Calculations on ordered Hf0.5Zr2.5CP (Amm2, no. 38) with HSEsol yield a calculated band gap of 0.0 eV.